We ran PET-OMat-S (machine-learned potential) on W$_3$Re (No. 166) and found that its V/N is 15.9 A^3/atom.

We ran PBE on Cs$_4$BiNbBr$_{12}$ (No. 166) and found that its V/N is 41.7 A^3/atom.